| Formula | Symmetry | Case | Theory | Result |
|---|---|---|---|---|
| Rh4WMg3 | I4/mmm, no. 139 | - | MACE-MPA-0 (machine-learned potential) | elastic constant C44 82.23 GPa; Poisson's ratio (Hill average) 0.308; longitudinal speed of sound in a polycrystal 4.968 km/s; transverse speed of sound in a polycrystal 2.618 km/s; elastic Debye temperature 354.3 K |
| Sn2In3Au4Sb | P3m1, no. 156 | neutral tin-on-gold antisite (next to 1 Au, 1 In and 6 Sn), cell size N_atoms = 30 | LAK | density of states within about 0.4 eV of the Fermi level 0.352 states/eV per atom |
| V2GaC | P63/mmc | Mn substituting for V, 1 in 16 | MVS | density of states within about 0.4 eV of the Fermi level 0.524 states/eV per atom; spin polarisation near the Fermi level -1.19 %; net spin moment of the cell 2.201 μB; largest spin moment on one atom 3.131 μB |
| Bi4Si3O12 | I-43d | Rh substituting for Si, 1 in 6 | PBEsol | substitution energy 8.95 eV |